Computed values

We ran RPBE//rev-vdW-DF2 on formation of cyclo[C(CHCH)CHCHCHCH]* and H* from cyclo[C(CHCH2)CHCHCHCH]* on the Ru(0001) facet and found that its activation barrier relative to the adsorbed reactant is 0.50 eV. We ran PBEsol ΔSCF on r2SCAN+rVV10 geometries on a Mo atom (in MoO2; bonded to 2 O, and to 3 Rh of the surface) of the adsorbed product of the step MoO2Cl* → MoO2* + Cl* (earlier: MoO2Cl2 dissociates at its bond to Cl) on bare (111)-oriented rhodium surface (adsorption density 1.01 nm⁻²) (remark: not checked against measurements; the product may have lower forms; less sure for a transition metal in a compound) and found that its Mo 3d5/2 core-level shift (CLS) referenced to Mo with 2 O and 2 Cl neighbors in the free MoO2Cl2 molecule, with the adsorbate-free substrate's work function added is -5.11 eV. When Cl interstitial in amorphous InGaZnO4 (cooling rate 270 K/ps) (EF = E_CBM, with respect to ½Cl2, site geometry at charge -1: chloride ion, d(Cl–In) = 2.48 and 2.90 Å) is calculated with HSE06 (relaxed in HSE06) (remark: a learned potential made the glass; not checked against measurements; one site in one model), the formation energy in charge state -1 is -1.69 eV. We ran r2SCAN meta-GGA on C at the Cu(111)/β-Si3N4(0001) coincidence interface (0.50 nm² of interface per solute atom, surface cell ratio 9:1, relative rotation 0°, residual Si3N4 strain -0.3% / -0.3%) (remark: not checked against measurements; an idealized interface, with no sites tried inside the Si3N4; the conductor would break within itself first; the fracture surfaces are metastable; includes a transfer of charge that parted faces wouldn't have) and found that its EFS^seg, bulk Cu interstitial site to Si3N4 fracture surface (negative if bound) is -1.48 eV. We ran r2SCAN+rVV10//rev-vdW-DF2 on the reaction SiCl* → Cl* + Si* on Si-terminated C49-TiSi2(021) (axes a < c < b) (remark: the same calculation in rev-vdW-DF2 missed its lab check) and found that its activation barrier relative to the adsorbed reactant is 0.82 eV. We ran transition-state theory on rev-vdW-DF2//r2SCAN+rVV10 on butanal adsorbed on Mo native oxide, modeled as a-MoO3 with 4.1 OH/nm² (cell footprint 1.46 nm², gas pressure set to 10 Pa) (remark: not checked against measurements; one patch of a glass that a learned potential made) and found that its log10(θ) at adsorption-desorption equilibrium for the intact molecule, 250 °C, reactions ignored is -4.9. We ran HSE06 ΔSCF on r2SCAN geometries on an O atom (neighbours Ga at 1.80 Å (which has 4 O), Zn at 1.91 Å (4 O), In at 2.19 Å (5 O); 2.47 Å from the defect) at interstitial H (charge -1; as H on metal; nearest metals In at 1.8 Å, Zn at 2.0 Å, In at 2.8 Å, In at 2.9 Å and Ga at 2.9 Å) in non-crystalline In–Ga–Zn oxide with [In]:[Ga]:[Zn] = 2:1:1 (remark: not checked against measurements; a learned potential made the glass; usually not the lowest form at this charge; without the cell's charged background, about 0.2 eV higher per unit of positive charge) and found that its O 1s BE shift vs. mean O BE of the defect-free film is -0.43 eV. We ran rev-vdW-DF2//r2SCAN+rVV10 on the reaction O-H* + WF6 → O-WF5* + HF (first ligand exchange) on wurtzite ZnO(0001) with a bridging hydroxyl coverage of 5.6 OH/nm² (slab model with a 1.08 nm² lateral cell) (remark: r2SCAN+rVV10 missed its lab check on barriers; a higher saddle may lie on the way; the polar slab has an unscreened field) and found that its ETS relative to separated reactants is -0.87 eV and its reverse reaction barrier relative to the adsorbed product state is 1.11 eV.